DFT results

| Formula | Case | Theory | Shortest C–H distance between the molecule and an inhibitor (C in the molecule, H in the inhibitor) [Å] | Ru height of the precursor above the pristine layer's top heavy atom [Å] | net Bader charge of the adsorbed molecule [e] |
|---|---|---|---|---|---|
| hydroxylated m-ZrO₂(1̄11), bridging OH coverage 4.5 nm⁻² | bis(ethylcyclopentadienyl)ruthenium adsorbed on a full inhibitor layer of butanal (bound by butanal + H* → C4H9O*; 3.0 per nm²), in-plane cell area 1.33 nm² | r²SCAN+rVV10 | 2.13 | 0.3 | 0.05 |
| clean W(110) surface | tricarbonyl(trimethylenemethane)ruthenium adsorbed on a full inhibitor layer of 3-hexyne (bound by hexyne → C6H9* + ½ H2; 3.4 per nm²), in-plane cell area 1.48 nm² | r²SCAN+rVV10 | 2.70 | 3.3 | -0.02 |
| clean Ru(0001) surface | (benzene)(1,3-cyclohexadiene)ruthenium adsorbed on a full inhibitor layer of acetic acid (bound by AcOH → C2H3O2* + ½ H2; 7.6 per nm²), in-plane cell area 1.57 nm² | r²SCAN+rVV10 | 2.93 | 4.8 | 0.02 |
| bare Mo(110) | tricarbonyl(trimethylenemethane)ruthenium adsorbed on a full inhibitor layer of butanal (bound by butanal → C4H7O* + ½ H2; 5.9 per nm²), 1.54 nm² cell | r²SCAN+rVV10 | 2.85 | 2.2 | -0.02 |